DFT results

With HSE, we obtain for spinel MnRh2O4 a calculated minimum direct band gap of 2.76 eV, a calculated fundamental gap including spin–orbit effects of 2.74 eV, a D_calc of 6.79 g/cm^3 and a ΔE vs. competing phases of -62 meV per atom.
With r2SCAN+U, we obtain for monoclinic V3S4 (vanadium sulfide) (#12) a maximum on-site magnetic moment of 1.92 μB, a volume magnetization μ0M of 0.00 T, an absolute value of the spin polarization at EF of 0.00 % and a lowest energy among non-FM spin configurations, referenced to FM of -58 meV per magnetic atom.
With r²SCAN, we obtain for tetragonal intermetallic MnAu (#123) a maximum on-site magnetic moment of 4.20 μB, a volume magnetization μ0M of 0.00 T, an absolute value of the spin polarization at EF of 0.00 % and a lowest energy among non-FM spin configurations, referenced to FM of -115 meV per magnetic atom. As measured, it has an ordered moment of 4.2 μB (body-centred tetragonal, c/a < 1, for Mn).
With r²SCAN, we obtain for tetragonal DyCr2Si2C (#123) (remark: 4f moments left out) a magnetic moment per atom of 0.00 μB/atom.
Calculations on triclinic intermetallic In2SnBi2 (#2) with r2SCAN+rVV10 yield a modulus of rigidity of 14 GPa and a Young's modulus of 37 GPa.
Calculations on β-Mn2V2O7 (C2/m) with HSE yield a calculated minimum direct band gap of 2.94 eV, a D_calc of 3.80 g/cm^3 and a ΔE vs. competing phases of -19 meV per atom. Experimentally, it has a density of 3.79 g/cm³ (thortveitite type, pycnometry). Experimentally, Mn2V2O7 (phase not stated) has a smallest direct gap of 1.75 eV (film, optical, Tauc plot).
Calculations on rhombohedral intermetallic NbFe (#166) with r²SCAN yield a bulk modulus B of 177 GPa.
With r²SCAN, we obtain for the (20-1) surface of MoRu2 (C2/m) a vacuum work function of 4.77 eV.
Calculations on monoclinic Co3ZnB2 (cobalt zinc boride) (#12) with r²SCAN yield a maximum on-site magnetic moment of 1.10 μB, a volume magnetization μ0M of 0.00 T, an absolute value of the spin polarization at EF of 0.00 % and a lowest energy among non-FM spin configurations, referenced to FM of -22 meV per magnetic atom.
Calculations on the (210) surface of Ru2Si (Pnma) with r²SCAN yield a surface energy of 2.26 J/m^2.
With r²SCAN, we obtain for NiAs-type FeSb a maximum on-site magnetic moment of 2.51 μB, a volume magnetization μ0M of 0.00 T, an absolute value of the spin polarization at EF of 0.00 % and a lowest energy among non-FM spin configurations, referenced to FM of -65.4 meV per magnetic atom.
Calculations on hexagonal TiCrIr2B2 (titanium chromium iridium boride) (#189) with r²SCAN (remark: the magnetic order is undecided) yield a magnetic moment per atom of 0.12 μB/atom. Measurements on TiCrIr2B2 (phase not stated) find a saturation moment per atom of 0.0083 μB (2 K, at 5 T).
Calculations on hexagonal BaLaPt8B2 (barium lanthanum platinum boride) (#191) with r²SCAN yield a calculated E_gap of 0.00 eV.
With G0W0 with the Bethe-Salpeter equation (from r2SCAN), we obtain for orthorhombic La3InO6 (lanthanum indium oxide) (#36) a lowest zero-momentum exciton energy EX (G0W0/BSE) of 4.44 eV and a calculated Eb of the optical-gap exciton of 0.41 eV.
Calculations on rhombohedral RbSbTe2 (#166) with r2SCAN+rVV10 yield a modulus of rigidity of 17 GPa and a Young's modulus of 44 GPa.
Calculations on Cd2SeS (P-4m2) with HSE06+D3 yield a calculated E_gap of 1.82 eV.
Calculations on orthorhombic GaAsSe (#62) with AMSET (on r2SCAN's bands) yield a μn in the cell of 287.9 cm2/V·s and a hole drift mobility in the PV cell of 70.3 cm2/V·s.
With r²SCAN, we obtain for Cs2SiF6 (Fm-3m) a magnetic moment per atom of 0.00 μB/atom.
Calculations on the (0001) surface of HgAl2O(BO3)2 (R32) with r²SCAN (remark: may be polar) yield a surface energy of 1.35 J/m^2.
With r²SCAN, we obtain for the (110) surface of ScIn (P4/mmm) a vacuum work function of 3.82 eV.
With r²SCAN, we obtain for tetragonal intermetallic SrAg10Al2 (#129) a ΔHf of -0.14 eV atom⁻¹.
Calculations on rhombohedral SrTi(BO3)2 (#148) with the RPA on formation and cohesion (on r2SCAN's orbitals) yield an E_coh (RPA) of 6.23 eV atom⁻¹.
Calculations on triclinic LaBi3Ni4O12 (lanthanum bismuth nickel oxide) (#1) with HSE yield a calculated minimum direct band gap of 0.75 eV.
Calculations on tetragonal intermetallic Fe2TcGa(213) (#139) with r²SCAN yield a vacuum work function of 4.50 eV.